1. gas-phase reaction Mo(SiMe3)F5 → MoF5 + SiMe3: CCSD(T)//PBE0-D3(BJ) (remark: not checked against measurements) bond dissociation enthalpy at 298 K 153.3 kJ/mol
2. gas-phase reaction In(iPrCp) → In + iPrCp: PBE0-D3(BJ) (remark: not checked against measurements; spin-orbit coupling is treated only roughly) bond dissociation enthalpy at 298 K 292.5 kJ/mol, reaction entropy at 298 K and 1 bar 136 J/(mol K)
3. gas-phase reaction NbI4 → NbI3 + I: ωB97M-V//PBE0-D3(BJ) (remark: not checked against measurements; unsure, as CCSD(T) disagrees) bond dissociation enthalpy at 298 K 246.5 kJ/mol, Gibbs energy of reaction at 298 K and 1 bar 202 kJ/mol, Gibbs energy of reaction at 500 K and 1 bar 170 kJ/mol, Gibbs energy of reaction at 700 K and 1 bar 138 kJ/mol
4. gas-phase reaction TaCl4(dmp) → TaCl4 + dmp, dmp: 3-dimethylaminopropyl: r2SCAN-D4//PBE0-D3(BJ) (remark: not checked against measurements) bond dissociation enthalpy at 298 K 283.5 kJ/mol
5. the gas-phase reaction Li(NEtMe) → Li + NEtMe: ωB97M(2)//PBE0-D3(BJ) (remark: not checked against measurements) bond dissociation enthalpy at 298 K 242.9 kJ/mol
6. the gas-phase reaction Ru(C2H4)(CO)4 → Ru(C2H4)(CO)3 + CO: ωB97M-V//PBE0-D3(BJ) (remark: this method missed its lab check) bond dissociation enthalpy at 298 K 138.5 kJ/mol, Gibbs energy of reaction at 298 K and 1 bar 91 kJ/mol, Gibbs energy of reaction at 500 K and 1 bar 57 kJ/mol, Gibbs energy of reaction at 700 K and 1 bar 24 kJ/mol
7. the gas-phase reaction TeHF → TeH + F: PBE0-D3(BJ) (remark: spin-orbit coupling is treated only roughly) bond dissociation enthalpy at 298 K 324.4 kJ/mol, reaction entropy at 298 K and 1 bar 110 J/(mol K)
8. gas-phase reaction Fe(guan)2 → Fe(guan) + guan, guan: N,N'-diisopropyl-2-dimethylamidoguanidinato: r2SCAN-D4//PBE0-D3(BJ) (remark: not checked against measurements; a ground state's spin is unsure) bond dissociation enthalpy at 298 K 395.9 kJ/mol
9. the gas-phase reaction Zr(NMe2)3(OSiH3) → Zr(NMe2)2(OSiH3) + NMe2: ωB97M-V//PBE0-D3(BJ) (remark: not checked against measurements) bond dissociation enthalpy at 298 K 368.6 kJ/mol, Gibbs energy of reaction at 298 K and 1 bar 311 kJ/mol, Gibbs energy of reaction at 500 K and 1 bar 270 kJ/mol, Gibbs energy of reaction at 700 K and 1 bar 231 kJ/mol
10. gas-phase reaction Mg(nPr)Cl → MgCl + nPr: ωB97M-V//PBE0-D3(BJ) (remark: not checked against measurements) bond dissociation enthalpy at 298 K 251.2 kJ/mol, Gibbs energy of reaction at 298 K and 1 bar 205 kJ/mol, Gibbs energy of reaction at 500 K and 1 bar 171 kJ/mol, Gibbs energy of reaction at 700 K and 1 bar 138 kJ/mol
11. the gas-phase reaction BiI → Bi + I: ωB97M-V//PBE0-D3(BJ) (remark: not checked against measurements; spin-orbit coupling is treated only roughly) bond dissociation enthalpy at 298 K 189.8 kJ/mol, Gibbs energy of reaction at 298 K and 1 bar 162 kJ/mol, Gibbs energy of reaction at 500 K and 1 bar 142 kJ/mol, Gibbs energy of reaction at 700 K and 1 bar 123 kJ/mol
12. gas-phase reaction In(NMe2)2(OH) → In(NMe2)(OH) + NMe2: PBE0-D3(BJ) (remark: not checked against measurements) bond dissociation enthalpy at 298 K 203.0 kJ/mol, reaction entropy at 298 K and 1 bar 180 J/(mol K)